Task: estimate the a test of r2SCAN+rVV10's magnetic order (no splitting calculated) result for rubidium tetrachlorocuprate(II) in Cmce.
Answer: mean altermagnetic splitting in HSE06 0.000 eV

Task: estimate the r²SCAN result for FeSbV in Cmcm.
Answer: net magnetic moment 0.00 μB/atom

Task: estimate the r²SCAN result for Mg2PtSi in F-43m.
Answer: net magnetic moment 0.00 μB/atom

Q: What does r²SCAN give for F12PbSb2 in Pa-3?
A: The formation energy is -2.52 eV/atom.